formula & case & theory & mean bond length from Ni to the ligand's sulfuryl O [Å] & average Ni–O(hydroxide) bond length [angstrom] & mean Ni–O(water) bond distance [angstrom] & number of solute–outer water hydrogen bonds with the solute as donor & total number of HBs accepted from the outer solvating waters \\
\hline
aqueous-phase [Ni(SO4)(OH)(H2O)4]− & octahedral, triplet, ligand bound by 1 sulfuryl O; ligand, in any protonation state: sulfate & B3LYP-D4/C-PCM with 12 explicit outer waters & 2.109 & 2.012 & 2.137 & 7 & 10 \\